Computed values

crystal; space group; system; theory; remark; result
B-ditantalum pentoxide; -; oxygen-site chlorine (Cl_{O}), Wyckoff 4e, CN = 2 (Ta), ⟨d⟩ = 1.91 Å, μ = μ(pure element) for each species; HSE06; not checked against measurements; "formation energy with Fermi level in mid gap 1.96 eV; most stable charge with Fermi level in mid gap 1 e; formation energy with Fermi level at valence band top (charge +1) -0.42 eV; formation energy with Fermi level at valence band top (charge 0) 4.12 eV"
unsupported 6-cation-layer (100) slab cleaved from ferroelectric o-Hf₀.₅Zr₀.₅O₂ (Pca21); -; spontaneous polarization along c, Hf/Zr/Hf/Zr plane sequence, top and bottom surfaces each with 1 HF added per 26 Å²; HSE06 on r2SCAN+rVV10 geometries; not checked against measurements; "surface energy (mean of both faces, relative to the crystal and free HF at 0 K) 0.1 J/m²; energy relative to the bulk monoclinic (P21/c) phase and free HF at 0 K 88.7 meV per cation; energy of the crystal that it was cut from relative to the bulk monoclinic (P21/c) phase 66.5 meV per cation; energy change from the bare film (per HF taken up, negative if favorable) -2.173 eV"
Rh(CH₃)F₅/Rh(111); -; -; rev-vdW-DF2; "this method missed its lab check; some starts fell apart, so it may be short-lived"; formation energy (against Rh(s), CH4(g), HF(g) and H2(g)) 2.81 eV
Ge dangling bond (back-bonds to two Ge and one Si) near the interface of SiO₂ on strain-relaxed Si₀.₂₅Ge₀.₇₅(001); -; 0.5 Å into the Si0.25Ge0.75 from interface 2, total charge +1, reaction: Ge-H + H on an anion → bare Ge + H2; HSE06 + transition-state theory with a kT/h prefactor; "one path at one site in one model; this method missed its lab check"; "log10 of the zero-point-corrected forward rate per second (at 125 °C) 8.8; log10 of the zero-point-corrected forward rate per second (at 400 °C) 10.7; log10 of the zero-point-corrected reverse rate per second (at 125 °C) 9.0; log10 of the zero-point-corrected reverse rate per second (at 400 °C) 10.8"
InGaZnO₄ with an amorphous structure; -; "O atom (bonded to 2 In, 1 Ga and 1 Zn; to 1 In, 1 Ga and 1 Zn without the defect; 3.64 Å from the defect) at an O vacancy holding one H (charge -1; as H on metal; the missing O was bonded to 1 In, 1 Ga and 2 Zn; nearest metals Ga at 1.7 Å, Zn at 2.0 Å, Zn at 2.4 Å, In at 3.1 Å and Ga at 3.2 Å)"; r2SCAN; "not checked against measurements; a learned potential made the glass; it may ionize in a larger cell; metals trap two of the electrons, and in HSE06 such forms are almost never as stable as charge +1; without the cell's charged background, about 0.2 eV higher per unit of positive charge; with the core hole its sign may differ"; "initial-state O 1s binding-energy shift (relative to its element's mean in the defect-free film) -0.32 eV; initial-state O 1s binding-energy shift (relative to the same atom without the defect) 0.41 eV"
gaseous MnCp(NH2); -; name: amido(cyclopentadienyl)manganese; ωB97M-V without VV10//ωB97X-D3(BJ); -; dipole moment 0.28 D
H-covered Si(001)-2×1 with unrebonded SB steps; -; "reaction Ge2H6(g) + H* → GeH3* + GeH4(g) (exchange with a surface group; the molecule's Ge atom gives one of its own H atoms to the leaving group, and takes the surface's) at a surface Si atom at a step's edge, 4.73 nm² cell"; transition-state theory on r2SCAN+rVV10; not checked against measurements; "log10 of the rate of crossing the barrier in s⁻¹ (from the gas at 1 Torr, per free site, 400 °C) -6.4; log10 of the rate of crossing the barrier in s⁻¹ (from the gas at 1 Torr, per free site, 600 °C) -4.1; log10 of the rate of crossing the barrier in s⁻¹ (from the gas at 1 Torr, per free site, 800 °C) -2.7; log10 of the rate of crossing the barrier in s⁻¹ (from the gas at 1 Torr, per free site, 1000 °C) -1.7; log10 of the rate constant of crossing the barrier in s⁻¹ (from the adsorbed state, 400 °C) 2.1; log10 of the rate constant of crossing the barrier in s⁻¹ (from the adsorbed state, 600 °C) 4.7"
HfO₂ (amorphous, 6.7 surface OH per nm²); -; "surface Hf atom (bonded to 6 O, and to F of the adsorbate; 3.8 Å below the adsorbate-free surface's top heavy atom) beside intact adsorbed HfF4, surface concentration Γ = 0.84 nm⁻²"; r2SCAN+rVV10; one small patch, and a learned potential made the glass; "shortest bond length Hf-O 1.97 Å; longest bond length Hf-O 2.26 Å; bond length Hf-F (to the adsorbate) 2.39 Å"
product complex for the gas-phase protonolysis reaction HfF₄ + HI → HfF₃I + HF; -; multiplicity: singlet; PW6B95-D3(BJ)//ωB97X-D3(BJ); not checked against measurements; enthalpy at 298 K relative to the separated reactants 0.6 kJ/mol
gas-phase reaction TaBr4 → TaBr3 + Br; -; -; a collision-limit estimate on PBE0-D3(BJ) with Lindemann falloff; "not checked against measurements; a ground state's spin is unsure"; log10 of an upper bound on the rate constant in s⁻¹ (300 °C, in 100 Pa of N2) -16.9
gas-phase reaction e + BH₂(NCO) → NCO⁺ + BH₂ + 2e; -; -; ωB97M-V//ωB97X-D3(BJ); not checked against measurements; thermochemical threshold energy at 0 K 17.61 eV
Si-terminated C54-TiSi₂(111) with one Ti atom 1.0 Å below the surface replaced by B; -; lattice parameters a < b < c, B moves off the lattice site on relaxation; rev-vdW-DF2; "this method missed its lab check on pure metals; the clean surface is partly reconstructed; a host atom moved far off its site; reference state: metastable, as the impurity lies lower away from the site"; segregation energy (from the like site 4.7 Å deep, negative if this site is favored) -1.76 eV
gallium monophosphide (GaP); F-43m; tellurium on a phosphorus site at an antiphase domain boundary lying on (110), after shear displacement parallel to the boundary plane, starting from the ideal structure, defect charge q = +1; HSE06 on r2SCAN geometries (VASP); "not checked against measurements; the reference site may not be converged"; "segregation energy (on the site nearest the fault plane, negative if bound) 0.292 eV; segregation energy (on the lowest site near the fault, negative if bound) -0.013 eV"
Ti₇Cl₁₆; Pnnm; -; RPBE//rev-vdW-DF2; "open d shells are described poorly without a U; only collinear orders in a small cell were searched"; "net magnetic moment per formula unit 0.00 μB; largest atomic moment 1.38 μB"
amorphous SiO₂ (densified); -; one NH3 molecule, at rest in the lowest-energy site of one cell, centered 2.12 Å from the nearest atom of the pristine glass, shortest contact N–Si 1.92 Å; r2SCAN+rVV10; the glass is a bond-switching model; "harmonic wavenumber of the guest with the glass held still (7th highest mode) 840 cm-1; harmonic wavenumber of the guest with the glass held still (8th highest mode) 800 cm-1; harmonic wavenumber of the guest with the glass held still (9th highest mode) 510 cm-1; harmonic wavenumber of the guest with the glass held still (10th highest mode) 320 cm-1; harmonic wavenumber of the guest with the glass held still (11th highest mode) 250 cm-1; harmonic wavenumber of the guest with the glass held still (12th highest mode) 200 cm-1"
gaseous Au(OH)⁻; -; doublet, anion of: hydroxogold; ωB97X-D3(BJ); -; "Hirshfeld charge on the Au atom -0.51 e; Hirshfeld charge on the hydroxo ligand -0.50 e; Hirshfeld spin population on the Au atom 0.82; Hirshfeld spin population on the hydroxo ligand 0.18"
gaseous WH2F; -; name: fluorodihydridotungsten; PBE0-D3(BJ)//ωB97X-D3(BJ); the doublet is spin-contaminated, so the true gap may differ much; electronic energy of the doublet relative to the quartet 0.56 eV
ZrF₄(100) in the β phase; -; reaction Zr* + 4 F* + 4 Sn(acac)2(g) → Zr vacancy + Zr(acac)4(g) + 4 SnF(acac)(g) at a top Zr atom (originally bonded to 6 F), 1.54 nm² supercell; HSE06-D3(BJ)//r2SCAN+rVV10; r2SCAN+rVV10 missed its lab check on which materials etch; overall reaction energy per atom removed 2.36 eV
β-Si3N4; P63/m; Cr on Si's site, charge +1, spin 1/2, about Cs symmetry, nucleus: N with 2 Si at 1.76 to 1.77 Å and 1 Cr at 1.77 Å, 1.77 Å from the atom with the most spin, mean of 3 alike; DD-PBE0 on HSE06 geometries; -; "isotropic ¹⁴N hyperfine coupling a -9.56 MHz; axial ¹⁴N hyperfine coupling b (A∥ = a + 2b) -3.54 MHz; quadrupole coupling eQVzz/h of ¹⁴N -0.53 MHz; net spin on the atom (in its Voronoi cell) -0.070 electrons"
a-InGaO (In:Ga = 1:1); -; O atom (bonded to 1 In and 2 Ga at 1.87 to 2.24 Å), pristine, quenched model 3; r2SCAN with semicore states; "such values missed their lab check; a learned potential made the glass"; quadrupole coupling C_Q of ¹⁷O 5.58 MHz
(Zn, Ti)-codoped w-AlN with Zn on 16.7% and Ti on 16.7% of cation sites; -; film orientation (0001), +1% biaxial strain, Al₃₂Zn₈Ti₈N₄₈ simulation cell, one quasi-random structure; r2SCAN; not checked against measurements; "static permittivity perpendicular to c (at fixed strain) 10.15; static permittivity along c (at fixed strain) 12.85"
gaseous AlHI2; -; name: hydridodiiodoaluminium; ωB97M-V//ωB97X-D3(BJ); -; "vertical ionization energy 9.71 eV; adiabatic ionization energy 9.37 eV"
rock-salt MgO supercell with 4 of its 16 Mg atoms replaced by Be; -; single SQS, (111) film coherently strained to TiN, space group P1; DD-PBE0 on r2SCAN+rVV10 geometries; "not checked against measurements; for one orientation of the dopants"; computed band gap 7.6 eV
single Mo adatom on Ag-substituted Ru(0001) (Ag in 1/4 of the top layer); -; -; transition-state theory on PBEsol; "not checked against measurements; the added element's arrangement is assumed; the prefactor is assumed, and may be tenfold off"; "rate per path of exchange with a surface atom (25 °C) 7.4e-26 s⁻¹; rate per path of exchange with a surface atom (100 °C) 2.7e-18 s⁻¹; rate per path of exchange with a surface atom (250 °C) 1.1e-09 s⁻¹; rate per path of exchange with a surface atom (400 °C) 6.9e-05 s⁻¹"